DFT results

[r2SCAN] CuAl6(PO4)4(OH)8·4H2O (space group P-1): volume = 8.3 Å³ per atom